Computed values

According to DFT (r2SCAN), Ca3YS4 in Cmmm, orthorhombic has an interband contribution to ε2 at 0.5 eV of 0.06, an interband contribution to ε2 at 0.75 eV of 0.03, an interband contribution to ε2 at 1 eV of 1.4, an interband contribution to ε2 at 1.25 eV of 0.88, an interband contribution to ε2 at 1.5 eV of 0.51 and an interband contribution to ε2 at 2 eV of 0.32. According to DFT (r2SCAN), Nb2Be17 in R-3m, rhombohedral has a real part of the dielectric constant at a wavelength of 633 nm of 2.0 and an imaginary part of the dielectric function at 633 nm of 19. According to DFT (r2SCAN), Sc4Rh2PdIn in R-3m, rhombohedral has a L* value of 65, an a* coordinate in CIELAB color space of 5, a b* (CIELAB color) of 1 and a C* value in CIELAB color space of 5. According to DFT (r2SCAN), Au4In2SnBi in Fmmm, orthorhombic has a n(Bi 6p) per atom summed over filled states of 3.2 and a centre of gravity of the occupied Bi 6p states with respect to the Fermi energy of -3.33 eV. At the r²SCAN+rVV10 level, BiZnO2F in P2_1/m, monoclinic shows a magnitude of e²qQ/h at the Zn site of 10.1 MHz, a highest-frequency Zn NQR line of 2.99 MHz, a zz component of the F electric-field-gradient tensor in its principal axis system of 5.38 ×10²¹ V/m² and a ηQ(F) of 0.47. According to r²SCAN+rVV10, RbLiUTe3 in Cmcm, orthorhombic has a hole eff. mass (a direction) of 1.2 mₑ, a hole eff. mass (c direction) of 1.7 mₑ and a hole effective mass along [010] of 4.9 mₑ. According to r²SCAN shifted to the HSE06 gap, Hf2ON2 in P1, triclinic has an absorption threshold for vertical transitions at α = 1 μm⁻¹ of 3.68 eV, a calculated onset energy in excess of the band gap Eg of 0.66 eV, an absorption threshold for vertical transitions at α = 10 μm⁻¹ of 4.09 eV, an optical absorption coefficient for vertical transitions at a wavelength of 589 nm of 0.00 per μm and an ideal solar conversion efficiency of a 0.5 micron thick PV cell without phonon-assisted absorption of 1.0 %. According to DFT (r2SCAN), Pd4AuZn5 in P4/mmm, tetragonal has a bulk modulus B of 154 GPa.